DFT results

| compound | space group | system | method | mean distance to the nearest neighbour [Å] | mean distance from the Ni site to its 8 nearest neighbours [Å] |
|---|---|---|---|---|---|
| nickel telluride NiTe | No. 194 | lattice parameters set to PdTe values | GGA-PBEsol | 2.781 | 2.787 |